DFT results

## Ru3TiAl2 (space group P-3m1, trigonal)
GGA-PBEsol results
volume: 13.5 Å^3/atom

## GeTe2 (space group P21/c, monoclinic), at 1.5 GPa
r2SCAN+D3(BJ) results
volume: 30.7 Å^3/atom

## Fr2AsOCl4F (space group I4mm, tetragonal)
HSE results
volume: 30.8 Å^3/atom

## ZrCuGa5 (space group P4/mmm, tetragonal)
GGA-PBEsol results
volume: 16.5 Å^3/atom